FrHSe [#87] by r²SCAN+rVV10 → mean Bader charge (Fr) 0.80 e, mean Bader charge (H) -0.12 e, mean Bader charge (Se) -0.68 e
BiGa₂InS₆ [#15] by r²SCAN → mean Bader charge (Bi) 1.42 e, mean Bader charge (In) 1.48 e, mean Bader charge (Ga) 1.35 e, mean Bader charge (S) -0.93 e
AlGa₂Ni₅ [#139] by r²SCAN → mean Bader charge (Ni) -0.51 e, mean Bader charge (Ga) 0.32 e, mean Bader charge (Al) 1.91 e
Cl₂Cu₄La₅O₄P₄ [#139] by r²SCAN → mean Bader charge (La) 1.97 e, mean Bader charge (Cu) 0.20 e, mean Bader charge (P) -0.93 e, mean Bader charge (O) -1.34 e, mean Bader charge (Cl) -0.79 e
NiCu6Au5 [Cmmm] by r²SCAN → mean Bader charge (Ni) 0.12 e, mean Bader charge (Cu) 0.30 e, mean Bader charge (Au) -0.39 e
Ca₂NiRhSn₂ [#26] by r²SCAN → mean Bader charge (Ca) 1.36 e, mean Bader charge (Ni) -0.78 e, mean Bader charge (Rh) -1.26 e, mean Bader charge (Sn) -0.34 e
NPdRhSr₂ [#123] by r²SCAN → mean Bader charge (Sr) 1.39 e, mean Bader charge (Rh) -0.22 e, mean Bader charge (Pd) -1.24 e, mean Bader charge (N) -1.31 e
Y2Sb [I4/mmm] by r²SCAN+rVV10 → mean Bader charge (Y) 1.11 e, mean Bader charge (Sb) -2.21 e
AsFe₃Ga [#187] by r²SCAN → mean Bader charge (Fe) 0.22 e, mean Bader charge (Ga) 0.03 e, mean Bader charge (As) -0.70 e
Cu₄MnPt₄ [#139] by r²SCAN → mean Bader charge (Mn) 0.93 e, mean Bader charge (Pt) -0.48 e, mean Bader charge (Cu) 0.25 e
AgPaRbTe₃ [#63] by r²SCAN+rVV10 → mean Bader charge (Rb) 0.80 e, mean Bader charge (Ag) 0.01 e, mean Bader charge (Pa) 1.91 e, mean Bader charge (Te) -0.91 e
NpRb₃Sb₂Te₆ [#12] by r²SCAN+rVV10 → mean Bader charge (Rb) 0.77 e, mean Bader charge (Np) 1.67 e, mean Bader charge (Sb) 0.74 e, mean Bader charge (Te) -0.91 e